First-principles data

Task: estimate the DD-RSH-CAM result for PbMgF6 (space group Fm-3m).
Answer: theoretical band gap 9.74 eV

Task: estimate the SevenNet-l3i5+D3(BJ) (machine-learned potential) result for LiRuF6 (space group P312) (-1.2% biaxial strain in the (0001) plane).
Answer: energy relative to the unstrained cell 0.693 meV/atom and mean in-plane stress, positive in tension -0.800 GPa